initially bare amorphous InGaZnO₄ surface at an adsorbed HBr coverage of 12.0 nm⁻², 1.16 nm² cell | r2SCAN+rVV10 (remark: a rebuilt layer, which a real surface needn't reach; from a provisional projection; one patch of a glass that a learned potential made) | mean ICOHP of the intact back bonds to Ga, In, Zn before the modification (surface O bonded to 1 H of the added atoms): -5.40 eV | mean ICOHP of the intact back bonds to Ga, In, Zn after the modification (surface O bonded to 1 H of the added atoms): -5.15 eV